First-principles data

- Br6CdGe [R3], 2D form, 3L: r2SCAN+D3(BJ) (remark: doubtful) VBM depth below vacuum 7.20 eV
- BGaP2(11-20) surface [R3m], thickness t = 7.1 Å: DFT (LDA) VBM depth below vacuum 5.58 eV
- HT-clinoenstatite MgO3Si(001) surface, thickness t = 4.9 Å: DFT (LDA) VBM depth below vacuum 6.09 eV
- GeLi2O3(100) surface [Cmc21], thickness t = 4.8 Å: DFT-PBEsol VBM depth below vacuum 6.00 eV